DFT results

According to r2SCAN, Fe7 Ge6 Y4 (space group Im-3m, no. 229) has a C11 of 170 GPa, a C12 of 55.8 GPa and a C44 of 71.5 GPa.

According to r2SCAN, A15 Nb3Sb has a C11 of 331 GPa, a C12 of 105 GPa and a C44 of 72.9 GPa.

At the r2SCAN level, Cu1 La4 Zn1 (space group P4/mmm, no. 123) shows a C11 of 68.5 GPa, a C12 of 20.9 GPa, a C13 of 25.3 GPa, a C33 of 49.5 GPa, a C44 of 25.9 GPa and a C66 of 20.2 GPa.

According to r2SCAN, Au4 Bi1 In1 Sb2 (space group I4/mmm, no. 139) has a C11 of 171 GPa, a C12 of 38.6 GPa, a C13 of 42.7 GPa, a C33 of 169 GPa, a C44 of 7.2 GPa and a C66 of 7.6 GPa.

According to r2SCAN, Cu1 Pd1 Zr2 (space group Amm2, no. 38) has a C44 of 2.0 GPa, a C55 of 69.4 GPa and a C66 of 69.0 GPa.

According to r2SCAN, Sr4MgGa2 (space group R-3m) has a C11 of 41.2 GPa, a C12 of 21.1 GPa, a C13 of 10.3 GPa, a C33 of 47.4 GPa, a C44 of 14.8 GPa and a C14 of -3.7 GPa.

According to r2SCAN, Ag1 Au1 La2 Si2 (space group P-6m2, no. 187) has a C11 of 171 GPa, a C12 of 58.6 GPa, a C13 of 60.1 GPa, a C33 of 106 GPa and a C44 of 42.3 GPa.

At the r2SCAN level, O4 Sn1 Sr2 (space group Pbam, no. 55) shows a C44 of 66.8 GPa, a C55 of 43.1 GPa and a C66 of 63.6 GPa.

At the r²SCAN+rVV10 level, C3H4ON2S (space group P-1) shows a C45 of -0.2 GPa, a C46 of 9.3 GPa and a C56 of -1.9 GPa.

According to r²SCAN+U, Ba2 In1 Mo1 O6 (space group I4/mmm, no. 139) has a C11 of 270 GPa, a C12 of 99.4 GPa, a C13 of 93.4 GPa, a C33 of 279 GPa, a C44 of 72.9 GPa and a C66 of 87.5 GPa.

According to r²SCAN+rVV10, N1 Sn1 Sr2 Zn1 (space group P21/m, no. 11) has a C44 of 35.6 GPa, a C55 of 19.9 GPa, a C66 of 28.4 GPa, a C15 of 4.1 GPa, a C25 of 1.4 GPa and a C35 of -2.0 GPa.

According to r2SCAN, Al9 Ru2 Sr1 (space group P6/mmm, no. 191) has a C11 of 144 GPa, a C12 of 74.3 GPa, a C13 of 60.2 GPa, a C33 of 91.0 GPa and a C44 of 64.0 GPa.

According to r2SCAN, La1 Ni1 Sn3 (space group Cmmm, no. 65) has a C11 of 142 GPa, a C12 of 48.4 GPa, a C13 of 40.8 GPa, a C22 of 180 GPa, a C23 of 42.3 GPa and a C33 of 125 GPa.

At the r2SCAN level, Au4 La3 Zn7 (space group C2/m, no. 12) shows a C11 of 135 GPa, a C12 of 62.8 GPa, a C13 of 59.5 GPa, a C22 of 139 GPa, a C23 of 77.0 GPa and a C33 of 117 GPa.

According to r2SCAN, Au1 F6 Li1 (space group R-3, no. 148) has a C11 of 43.2 GPa, a C12 of 6.3 GPa, a C13 of 21.3 GPa, a C33 of 58.9 GPa, a C44 of 24.7 GPa and a C14 of -7.8 GPa.

At the r2SCAN level, C2 S3 Te1 Y6 (space group C2/m, no. 12) shows a C11 of 148 GPa, a C12 of 39.6 GPa, a C13 of 59.5 GPa, a C22 of 183 GPa, a C23 of 61.9 GPa and a C33 of 152 GPa.

According to r2SCAN, CaTa2Ru3 (space group P4/mmm) has a C11 of 335 GPa, a C12 of 97.1 GPa, a C13 of 75.6 GPa, a C33 of 227 GPa, a C44 of 68.2 GPa and a C66 of 86.6 GPa.

At the r²SCAN+U level, Co2 O7 P2 (space group P-1, no. 2) shows a C45 of -6.3 GPa, a C46 of -6.4 GPa and a C56 of -13.7 GPa.

According to r2SCAN, Al1 Ga2 Mn1 S6 (space group C2/c, no. 15) has a C46 of 13.8 GPa.

According to r²SCAN+rVV10, As2 O7 Si2 (space group P-1, no. 2) has a C44 of 6.9 GPa, a C55 of 17.6 GPa, a C66 of 21.8 GPa, a C14 of -2.7 GPa, a C15 of 3.4 GPa and a C16 of -19.3 GPa.

According to r2SCAN, Ba1 Ca3 Ir1 (space group Pm-3m, no. 221) has a C11 of 63.0 GPa, a C12 of 14.4 GPa and a C44 of 12.4 GPa.

At the r2SCAN level, Ge2 Y1 (space group Cmcm, no. 63) shows a C44 of 56.2 GPa, a C55 of 71.4 GPa and a C66 of 58.0 GPa.

At the r2SCAN level, Ag1 Al2 V1 (space group P4/mmm, no. 123) shows a C11 of 271 GPa, a C12 of 18.3 GPa, a C13 of 81.3 GPa, a C33 of 177 GPa, a C44 of 66.7 GPa and a C66 of 35.8 GPa.

According to r2SCAN, Ge1 Rh4 Sn1 Zn2 (space group P4/mmm, no. 123) has a C11 of 288 GPa, a C12 of 134 GPa, a C13 of 179 GPa, a C33 of 236 GPa, a C44 of 89.4 GPa and a C66 of 103 GPa.

At the r²SCAN+rVV10 level, S3 Se2 Sn6 Te1 (space group C2/m, no. 12) shows a C11 of 81.3 GPa, a C12 of 18.9 GPa, a C13 of 17.4 GPa, a C22 of 74.5 GPa, a C23 of 40.2 GPa and a C33 of 53.1 GPa.

According to r2SCAN, Al1 Hf1 Pd1 (space group P-62m, no. 189) has a C11 of 245 GPa, a C12 of 98.5 GPa, a C13 of 130 GPa, a C33 of 189 GPa and a C44 of 97.9 GPa.

According to r2SCAN, Mo1 Ni1 P2 (space group P63/mmc, no. 194) has a C11 of 319 GPa, a C12 of 132 GPa, a C13 of 132 GPa, a C33 of 370 GPa and a C44 of 150 GPa.

At the r2SCAN level, Co2 Ga1 Y2 (space group C2/c, no. 15) shows a C44 of 32.6 GPa, a C55 of 41.3 GPa, a C66 of 30.3 GPa, a C15 of -14.2 GPa, a C25 of -0.8 GPa and a C35 of -4.2 GPa.

According to r2SCAN, Zr2S3 (space group R-3) has a C11 of 140 GPa, a C12 of 39.6 GPa, a C13 of 56.9 GPa, a C33 of 134 GPa, a C44 of 57.4 GPa and a C14 of -1.1 GPa.

At the r²SCAN+U level, Cr1 O4 Ti1 (space group P21/c, no. 14) shows a C46 of -52.1 GPa.

At the r²SCAN+rVV10 level, Ag2 Ga1 Sc1 Se4 (space group I-4, no. 82) shows a C11 of 65.8 GPa, a C12 of 52.7 GPa, a C13 of 53.0 GPa, a C33 of 69.2 GPa, a C44 of 12.4 GPa and a C66 of 16.9 GPa.

According to r²SCAN+U, Sr2ScWO6 (space group P-1) has a C24 of -18.0 GPa, a C25 of 0.3 GPa, a C26 of 14.6 GPa, a C34 of -10.2 GPa, a C35 of 2.2 GPa and a C36 of -47.9 GPa.